{"formula": "molybdenum at the coincidence-lattice interface of rhodium (111) with the aluminum-terminated (0001) face of α-phase Al2O3", "case": "most stable site, one solute atom per 0.75 nm², matched at 3:1 surface cells, rotated by 30°, Al2O3 strained by -2.2% and -2.2%", "xc": "r²SCAN", "remark": "an idealized interface, with no sites tried inside the Al2O3; the host has moments that may be an artifact", "shortest Mo-Rh distance from the solute [Å]": 2.62, "Bader charge of the Mo solute [e]": 1.11, "Voronoi volume of the Mo solute [Å³]": 13.3}